{"compound": "Al1 N1", "space_group": "P63mc", "system": "ordered alloy with B substituting for 1 of 8 Al atoms, wurtzite phase, neutral Al7BN8 cell with P3m1 symmetry, under uniaxial tensile stress in the [0001] direction", "method": "RPBE", "remark": "not checked against measurements; the structure may change to another form before the highest stress; earlier instabilities weren't tested", "engineering strain corresponding to the ideal tensile strength [%]": 19.1, "Δσ_ideal/σ_ideal(pure host) [%]": -20.0}
{"compound": "C1 Si1", "space_group": "F-43m", "system": "under uniaxial tension along [221], all other stress components relaxed", "method": "PBEsol", "remark": "not checked against measurements", "engineering strain corresponding to the ideal tensile strength [%]": 17.5}
{"compound": "Ga2 O3", "space_group": "R-3c", "system": "corundum phase, under uniaxial tensile stress in the [0001] direction", "method": "r2SCAN", "remark": "not checked against measurements; in r2SCAN an instability sets in before the peak", "engineering strain corresponding to the ideal tensile strength [%]": 20}
{"compound": "Ir1 O2", "space_group": "P42/mnm", "system": "rutile-type structure, uniaxial tension along [110], other stresses relaxed", "method": "RPBE", "remark": "not checked against measurements; in r2SCAN an instability sets in before the peak", "engineering strain corresponding to the ideal tensile strength [%]": 12.5}